Computed values

We ran DFT (PBEsol) on half-Heusler YNiSb (+1.6% biaxial strain in the (001) plane, other dimensions held) (remark: doubtful: the gap is so narrow that the bands may be inverted) and found that its CBM effective mass is 0.80 m_0.
We ran TASK on hexagonal ordered Si0.5Ge0.5 in P-6m2, No. 187 and found that its CBM effective mass is 0.31 m_0.
When ScPO4 in P6222 (on the lattice of AlPO4) is calculated with HSE06 hybrid DFT, the CBM effective mass is 0.61 m_0.
When hexagonal Li2Ba2SbBi in P-6m2, No. 187 is calculated with HSE06 hybrid DFT, the CBM effective mass is 0.34 m_0.
We ran DFT (PBEsol) on rhombohedral PbNiC2O6 in R-3m, No. 166 (remark: doubtful) and found that its CBM effective mass is 1.67 m_0.
When rhombohedral yttrium oxide iodide (YOI) in R-3m, No. 166 (+2.4% biaxial strain in the (0001) plane, other dimensions held) is calculated with r2SCAN+D3(BJ), the CBM effective mass is 1.27 m_0.
When YCoZn4 in F-43m is calculated with r2SCAN meta-GGA (remark: doubtful: the gap is so narrow that the bands may be inverted), the CBM effective mass is 0.77 m_0.
When orthorhombic C5H6IN3O2 in P212121, No. 19 (at 1 GPa) is calculated with r2SCAN+D4+SOC, the CBM effective mass is 5.69 m_0.
When tetragonal K2CaBr4 in I4/mmm, No. 139 is calculated with DFT (PBEsol), the CBM effective mass is 0.38 m_0.
When rhombohedral BaPbScNbO6 in R3, No. 146 is calculated with SOGGA, the CBM effective mass is 0.81 m_0.
We ran r2SCAN meta-GGA on GeO2 in P21 and found that its CBM effective mass is 0.47 m_0.
When tetragonal Cs2MgSnTe4 in I-42m, No. 121 is calculated with DFT (PBEsol), the CBM effective mass is 0.41 m_0.